DFT results

| Formula | Symmetry | System | Theory | Remark | Result | experiment |
|---|---|---|---|---|---|---|
| La3Bi2Te | Immm | (001) surface, 13.8 Å film | optPBE-vdW | doubtful: it includes the strain energy of another functional's geometry | surface energy γ 1.05 J/m2 | - |
| CrP2 | - | (100) film, about 7 Å thick, with W for the outermost Cr | DFT-LDA | - | E$_{vac}$ − E$_{F}$ 4.80 eV | - |
| niobium nitride (Nb$_{4}$N$_{5}$) | I4/m, No. 87 | P$_{\mathrm{N}}$ center (4-fold site), 5% P-doped | vdW-DF | - | density of states within about 0.4 eV of the Fermi energy 0.293 states/eV per atom | - |
| MoAl5 | R-3c | Li substituting for Mo, 1 in 8 | HSE | - | density of states within about 0.4 eV of the Fermi energy 0.235 states/eV per atom | - |
| aluminium antimonide (AlSb) | Cm, No. 8 | (010) surface plane, 8.0 Å thick film | r²SCAN | - | E$_{vac}$ − E$_{F}$ 4.48 eV | AlSb (zincblende, F-43m): work function 4.86 eV |
| intermetallic Ir$_{3}$Pt | P4/mmm, No. 123 | neutral V$_{\mathrm{Ir}}$ center (next to 12 Ir), Ir-rich limit, 48-atom supercell | GGA-PBEsol | - | defect formation enthalpy ΔH$_{f}$ 1.94 eV | - |
| ordered In$_{0.2}$Ga$_{0.4}$Al$_{0.4}$Sb | Cm, No. 8 | (010) surface plane, 8.8 Å thick film | HSE | - | computed minimum vertical band gap 1.418 eV | - |
| Ca2Pd3Zn | R-3m | Sr substituting for Ca, 1 in 8 | r2SCAN+SOC | - | substitutional energy 0.33 eV | - |
| Pt2S3Se | - | sheet | r²SCAN | - | cell parameter a 3.577 Å; unit-cell edge length b 6.196 Å; thickness t measured between outermost atomic centres 2.633 Å | - |
| ordered GaP$_{0.2}$As$_{0.4}$Sb$_{0.4}$ | Cm, No. 8 | (010) surface plane, 6.1 Å thick film | GGA-PBEsol | - | ionisation energy 4.94 eV | - |
| Bi$_{2}$InCu$_{2}$Se$_{2}$O$_{4}$ | I4/mmm, No. 139 | Sn$_{\mathrm{In}}$ center, 1 of 4 replaced | vdW-DF3-opt1 | - | density of states within about 0.4 eV of the Fermi energy 0.242 states/eV per atom | - |
| DyNi2Ge2 | I4/mmm | (100)-oriented surface, 8.1 Å thick film | r²SCAN | doubtful | density of states within about 0.2 eV of the Fermi energy 0.950 states/eV per atom | - |
| β-trigermanium tetranitride | - | (10-10) surface plane, 13.9 Å thick film | LAK | - | CBM depth below vacuum 5.15 eV | - |
| wurtz-stannite SnCdAg$_{2}$S$_{4}$ | - | Ta$_{\mathrm{Sn}}$ center, 1 of 4 replaced | HSE | - | computed largest spacing between adjacent energy levels near the Fermi level 1.697 eV; computed electronic gap between occupied and empty levels 0.000 eV | - |
| Pd2PtAl | P4/mmm | - | EAM (force field) | - | elastic Debye temperature θ$_{D}$ 289.1 K | - |
| intermetallic Ba$_{2}$AgZn$_{4}$Al$_{3}$ | P-4m2, No. 115 | Li$_{\mathrm{Ag}}$ center, 1 of 4 replaced | r²SCAN | - | cell parameter a 4.651 Å; unit-cell parameter c 10.53 Å; average of the 4 shortest interatomic distances from the doping site 2.682 Å; ΔV/V (per-atom volumes) 0.140 % | - |
| HfTeSe$_{4}$ | - | 2D sheet | r²SCAN | - | CBM depth below vacuum 4.60 eV | - |
| intermetallic Sc$_{4}$ZrPd$_{5}$ | P4/mmm, No. 123 | - | GGA-PBEsol | - | K$_{0}$ 129 GPa | - |
| intermetallic Rh$_{4}$CoAl$_{5}$ | P4/mmm, No. 123 | (101) surface plane, 11.6 Å thick film | DFT-LDA | - | computed band gap 0.00 eV | - |
| A-type Y2O3 | P-3m1 | N substituting for O (6-fold site), 1 in 18 | HSE | - | computed largest spacing between adjacent energy levels near the Fermi level 2.592 eV; computed electronic gap between occupied and empty levels 2.029 eV; cell spin magnetic moment 1 μB | undoped Y2O3 (cubic, Ia-3): band gap 5.6 eV |
| titanium tantalum vanadium silicide (TiTa$_{2}$VSi$_{8}$) | C2, No. 5 | neutral v$_{\mathrm{Si}}$ center (next to 2 Si, 2 Ti and 2 V), 36 atoms/cell | GGA-PBEsol | - | density of states within about 0.4 eV of the Fermi energy 0.420 states/eV per atom | - |
| LaAu3In4 | P4/mmm | Pd substituting for Au (5-fold site), 1 in 12 | r2SCAN+SOC | - | density of states within about 0.4 eV of the Fermi energy 0.415 states/eV per atom | - |
| SrCrF6 | R-3m | (11-20) surface, 10.7 Å film | GGA-PBEsol | doubtful: two programs disagree under PBEsol | magnetic moment per atom 0.25 Bohr magnetons per atom | - |
| ordered Hf$_{0.75}$Ti$_{0.25}$P | P3m1, No. 156 | (11-20) surface plane, 7.2 Å thick film | rev-vdW-DF2 | doubtful: it includes the strain energy of another functional's geometry | surface energy γ 1.98 J/m2 | - |